Computed values

crystal, space group, method, result
SrPbZrTiO₆, "Pmm2, No. 25", hybrid DFT (HSE06), calculated smallest direct gap 4.378 eV
SnGeO4, Cmmm, GW (G0W0 from PBE), calculated band gap 2.64 eV
LaScAl₂O₆, "R32, No. 155", WC, hole mass (harmonic mean over directions) 0.982 m_e
In₂SeS, "R3m, No. 160", r2SCAN+D3(BJ), volume 27.9 Å³ per atom